| Compound | Method | Remark | Log10 of the forward rate constant in s⁻¹ (200 °C) | Log10 of the forward rate constant in s⁻¹ (300 °C) | Log10 of the forward rate constant in s⁻¹ (400 °C) | Log10 of the backward rate constant in s⁻¹ (300 °C, per site at unit coverages) |
|---|---|---|---|---|---|---|
| dissociation step *Si(CH3)(OH) → *CH3 + *SiOH on the (0001) facet of Ru | harmonic transition-state theory on r2SCAN+rVV10//rev-vdW-DF2 | the same calculation in rev-vdW-DF2 missed its lab check on barriers | 9.4 | 10.1 | 10.5 | 5.6 |